Simulation summary

crystal & space group & case & method & remark & surface energy [J/m2] \\
\hline
anhydrite II (CaO₄S) & - & (001) surface plane, slab thickness = 10.5 Å & PET-OMAD-S (machine-learned potential) & - & 0.35 \\
Mg₃O₄Zn & R-3m & (11-20) surface plane, slab thickness = 6.0 Å & DFT (PBE) & doubtful: it includes the strain energy of another functional's geometry & 2.07 \\
GeSiW₂ & P-6m2 & (11-20) surface plane, slab thickness = 4.7 Å & PET-OMat-S (machine-learned potential) & - & 1.83 \\
M'-O₄TaY & - & (010) surface plane, slab thickness = 5.5 Å & PET-OMAD-S (machine-learned potential) & - & 0.69 \\
CNTiZr & P4/mmm & (110) surface plane, slab thickness = 9.0 Å & DFT-LDA & doubtful: it includes the strain energy of another functional's geometry & 1.54 \\
TiWNi4 & C2/m & (100) surface, 11.7 Å film & PET-OMat-S (machine-learned potential) & - & 2.44 \\
hexagonal Pd2Ge & P-62m & (10-10) surface, 17.4 Å film & r2SCAN meta-GGA & doubtful: it includes the strain energy of another functional's geometry & 1.42 \\
Sb4S3Te3 & C2/m & (010) surface, 8.2 Å film & DFT-LDA & - & 0.40 \\